DFT results

[DFT (r2SCAN)] Al2CTe (I-42d): bulk modulus B0 = 96 GPa
[r2SCAN+rVV10] CdZn2S3 (Cc): bulk modulus B0 = 74 GPa